DFT results

crystal, symmetry, case, functional, formation energy from the elements [eV atom⁻¹], measured
Sr2ZnCoO4, P63/mmc, -, r²SCAN+U, -2.0, -
HoVO4, I41/a, -, DFT-PBEsol, -3.1, -
CrB-type tantalum monoboride, -, spin polarisation off, DFT (r2SCAN), -0.9, -
MoTe, P6_3/m, -, r²SCAN+rVV10, -0.3, -
Al3Hf2Mn, R-3m, -, DFT (r2SCAN), -0.5, -
Mg4TiN4, P-1, -, DFT (r2SCAN), -1.2, -
VWO4, I41md, -, r²SCAN+U, -2.3, -
CaO5ReSi, C2/c, -, DFT (r2SCAN), -2.6, -
GeIn2Se2, P2_1/m, -, r²SCAN+rVV10, -0.3, -
trimanganese silicide (Mn3Si), Pm-3n, -, DFT (r2SCAN), -0.2, Mn3Si (Fm-3m): formation enthalpy = -114 kJ/mol (298 K)
BeMgTe2, P6_3mc, -, r²SCAN+rVV10, -0.6, -
CdMoTe2, R-3c, -, r²SCAN+rVV10, -0.2, -
Ga3O4, C2/c, -, DFT (r2SCAN), -1.9, -
BaMn3S4, P3_121, -, hybrid DFT (HSE06), -1.5, -
Mg4O5Sr, Pmmn, spin polarisation off, DFT (r2SCAN), -2.9, -
Mg2CoSe3, Pmmn, -, r²SCAN+rVV10, -1.0, -